Computed values

Ni6Rh2Pt [C2/m, no. 12] by r2SCAN → resistivity times mean free path along worst axis 8.36 ×10⁻¹⁶ Ω m², spin polarisation of current 26 %
Fe2Pd3Pt [Cmmm] by r2SCAN → site moments (Fe) 3.40 μB, site moments (Pt) 0.36 μB
Sc5In3 [P63/mcm, no. 193] by r2SCAN → field gradient Vzz (In) 14.9 ×10²¹ V/m², field gradient's asymmetry (In) 0.39, quadrupole coupling size (In) 277 MHz, highest NQR line (In) 45.6 MHz
HfCu2Au [Pmmn, no. 59] by r2SCAN → mean Bader charge (Hf) 1.76 e, mean Bader charge (Cu) -0.29 e, mean Bader charge (Au) -1.18 e